formula & symmetry & case & theory & result \\
\hline
ZrS$_{2}$ (zirconium sulfide) & - & 2D sheet, biaxial strain ε$_{∥}$ = +2% & HSE06@PBE & E$_{vac}$ − E$_{VBM}$ 7.1 eV \\
MoSi$_{2}$C$_{3}$ & P3m1, no. 156 & +1.5% isotropic strain within the (0001) plane & rVV10 & V/N 12 Å³ per atom \\